DFT results

Within DFT (r2SCAN), Zr4Ni3Al16 in P4/mmm is found to have a C_abs/V of a small sphere in water (400–700 nm) of 14 μm²/μm³ and a C_abs/V of a small sphere in water (700–1350 nm) of 5.4 μm²/μm³.

Within r²SCAN+rVV10, C22H22Cl2S2 in P-1 is found to have an E(VB) − E(VB−1) of 0.45 eV.

Within DFT (r2SCAN), Fr3Os2O8 in R-3m is found to have a Bader volume averaged over Fr sites of 38.8 Å^3, a Bader volume averaged over Os sites of 14.2 Å^3 and a Bader volume averaged over O sites of 18.7 Å^3.

Within DFT (r2SCAN), LaIrP in P213 is found to have a V/N of 20.9 Å³ per atom.